Calculated properties

W(110), with half a layer of O in threefold hollows (2×1), surface O atom (bonded to 3 W, and to Ti of the adsorbate; 0.3 Å above the adsorbate-free surface's top heavy atom; one of 2 alike) beside the adsorbed product of the step TiCl4 → TiCl3* + Cl*, coverage 0.88 per nm²; r2SCAN on r2SCAN+rVV10 geometries (remark: the product may have lower forms); ground-state QTAIM charge of O: -1.18 e; Bader charge of O with the core hole (hole charge included): -0.79 e; range of initial-state O 1s core-level shifts among like atoms (max − min): 0.19 eV
SiH3Cl(ads) → SiH2Cl(ads) + H(ads) on TaSi2(10-12) (Si termination, I precoverage 6.5 nm⁻²), periodic surface cell of 1.53 square nanometres; harmonic transition-state theory on RPBE//rev-vdW-DF2 (remark: the surface itself rearranges; an adsorbed state may be short-lived; the barrier may be far too high, as the path may not begin at the reactant's lowest pose; the layer rearranges into a higher form than its reference, and a lower one may exist; the search may have missed a lower arrangement of the layer; getting through the layer probably has a higher barrier); log10 of the site-normalized backward rate constant in s⁻¹ at unit coverages, 300 °C: 12.7
zero-bias junction of w-AlN(0001) with Ti-terminated TiN(111) on both sides, 8 cation planes thick, rock-salt TiN strained to fit the film, abrupt single-domain model, with 1 N added for each outermost cation at its top interface, polarized toward the top interface; TASK on r2SCAN+rVV10 geometries (remark: the same calculation in HSE06 missed its lab check); electron Schottky barrier height with polarization pointing away from the interface: 2.83 eV; conduction-band offset from the electrode Fermi level (P toward the interface): 3.86 eV; hole injection barrier at the electrode from which the polarization points away: 3.20 eV; φBp at the interface where P points from the film into the electrode: 2.17 eV
F adsorbed on Rh(110), F coverage 1.6 atoms/nm², lowest-energy site; rev-vdW-DF2; F height above the topmost atoms of the clean surface: 1.67 Å; r(F–nearest Rh): 2.12 Å; atoms-in-molecules (AIM) charge of fluorine: -0.61 e
Sn-doped InN (P63mc, 6.25% of In sites substituted, 2.0×10²¹ cm⁻³), periodically repeated neutral dopants, lattice constants fixed at the undoped r2SCAN values, no SOC; HSE06 on r2SCAN geometries (remark: this method missed its lab check); calculated ΔEg on doping (host-like band edges): -0.263 eV
amorphous In-Ga-Zn-O (In:Ga:Zn = 2:1:2), Ga atom (bonded to 4 O; 3.63 Å from the defect) at an O vacancy (charge +2; the missing O was bonded to 1 In, 1 Ga and 1 Zn; nearest metals Zn at 2.7 Å, Zn at 2.7 Å, Ga at 2.8 Å, In at 3.1 Å and Ga at 3.6 Å); r²SCAN (remark: such values missed their lab check; a learned potential made the glass; includes a lasting rearrangement of the glass); ⁷¹Ga quadrupolar coupling constant C_Q: 18.9 MHz; ηQ: 0.31
five-coordinate site of ScF3(100), ligand transfer F* + AlCl(CH3)2 → CH3* + AlFCl(CH3), which hands CH3 to a top Sc atom (originally bonded to 5 F; already with 1 CH3 in place of as many F), in-plane supercell area: 1.62 nm2; RPBE//r2SCAN+rVV10 (remark: r2SCAN+rVV10 missed its lab check on barriers; a higher saddle may lie on the way; a lower path may exist; other bonds change too; the product has a lower form); max_(i<j) (Ej − Ei) along the reaction path, including desorption: 2.56 eV
4H-silicon carbide (P6_3mc), S-on-C substitution complexed with a B-on-Si substitution, 4H polytype, charge 0, spin 1/2, on the hexagonal site of C and the hexagonal site of Si, about Cs symmetry, nucleus: Si with 4 C at 1.88 to 1.89 Å, 3.1 Å from the atom with the most spin, mean of 2 alike; DD-PBE0 on HSE06 geometries (remark: the cell is far too small for this state; sensitive to the k-mesh; rough, as it's sensitive to the k-mesh; the isotropic part lacks core polarization); A_iso(²⁹Si): -25.4 MHz; b(²⁹Si) (A∥ = a + 2b): -1.44 MHz
formation of SiH3SiH2* and H* from Si2H6* on the Co/Si-terminated CoSi(100) slab with CH2CHCH2 preadsorbed at a surface density of 3.4 nm⁻², periodic surface cell of 1.17 square nanometres; harmonic transition-state theory on optB88-vdW//rev-vdW-DF2 (remark: the same calculation in rev-vdW-DF2 missed its lab check on clean surfaces' barriers; the layer rearranges into a higher form than its reference, and a lower one may exist); log10 of the site-normalized backward rate constant in s⁻¹ at unit coverages, 300 °C: 12.8; log10 γ (reaction probability per gas-phase collision with the surface, no blocking by the layer, 300 °C): 0.0
AlN:Ge (P6_3mc, N_Ge = 6.7×10²⁰ cm⁻³, substitutional on 1.39% of the Al sublattice), neutral dopants in a periodic supercell, lattice constants fixed at the undoped r2SCAN values, 3m site symmetry; r²SCAN (remark: not checked against measurements); mean radius R1 of the first coordination shell of Ge: 2.032 Å; d_min(Ge–NN): 2.000 Å; longest bond distance from Ge to its first coordination shell: 2.128 Å; displacement Δr of Ge relative to the host lattice site: 0.03 Å; spin magnetic moment per dopant atom: 1 μ_B; ⟨dNN⟩ of the replaced atom in the pure host: 1.891 Å
bare β-Si3N4 (0001) surface, C atom (bonded to 3 H and Si; one of 2 alike) of intact adsorbed SiMe2(NMe2)2, adsorbate coverage of 0.67 per nm²; PBEsol ΔSCF on r2SCAN+rVV10 geometries (remark: its lab check passed, but had no case like this; the surface is metastable, as it has a lower form; at best metastable, as a reacted form is lower); BE(C 1s) relative to E_vac of the surface prior to adsorption (single-line experimental calibration): 290.35 eV
freestanding (111)-oriented monoclinic ZrO2 (P21/c) thin film with a thickness of 6 cation layers, bare, doped with 2 N for O and 1 O vacancy per 49 Å² cell, dopants in the second cation layer; r2SCAN+rVV10 (remark: this method missed its lab check; includes a lasting rearrangement of the host; includes a move of the O vacancy to the surface); segregation energy relative to dopants at the film center (negative when segregation is favored): -0.393 eV per N